Simulation summary

r²SCAN on HSE06 geometries predicts that a pair made of a B atom occupying a Si lattice site and a F atom occupying an O lattice site (B_Si–F_O) in α-quartz silicon(IV) oxide (P3₂21, no. 154) (charge -1, spin 1/2, about C1 symmetry, nucleus: B with 3 O at 1.43 to 1.44 Å and 1 F at 1.48 Å, part of the defect, 3.45 Å from the atom with the most spin) (remark: this charge is never the stable one; in a test radical the isotropic part was over 25% off the all-electron value) has an isotropic hyperfine parameter a for ¹¹B of 5.53 MHz and an A_dip(¹¹B) (A∥ = A_iso + 2A_dip) of 1.50 MHz.